Simulation summary

At the PBEsol on HSE06 geometries level, the Ti_Al-Hf_Al associate in AlN (charge 0, spin 1, about C1 symmetry, nucleus: Al with 4 N at 1.85 to 1.90 Å, 3.15 Å from the atom with the most spin) (remark: the isotropic part lacks core polarization) shows an isotropic ²⁷Al HFCC of 23.3 MHz and a ²⁷Al dipolar hyperfine coupling b (A∥ = a_iso + 2b) of 1.15 MHz.
According to DD-PBE0 on HSE06 geometries, a Ta_Al center in alpha-Al2O3 (charge -3, spin 1/2, about C1 symmetry, nucleus: Al with 5 O at 1.82 to 2.10 Å, 2.52 Å from the atom with the most spin) (remark: this charge is never the stable one; the isotropic part lacks core polarization) has an isotropic ²⁷Al HFCC of 68.6 MHz and a ²⁷Al dipolar hyperfine coupling b (A∥ = a_iso + 2b) of 5.40 MHz.